compound	case	method	remark	result
luzonite AlGa3As4	Ta_Al center, an ordered alloy	DD-RSH-CAM	-	Ta–As nearest-neighbour bond length for charge +2 2.49 Å; Δr(Ta) from the lattice site, q = +2 0.02 Å
single S atom on free-standing graphene, V6 pore, 6 rim C–H terminations (one H per rim atom)	-	HSE06-D3(BJ) on r2SCAN+rVV10 geometries	r2SCAN+rVV10 missed the one such barrier measured; a trap on the path costs more to leave; partly strain, at r2SCAN+rVV10's lattice constant	permeation barrier across the sheet relative to the landing site 1.39 eV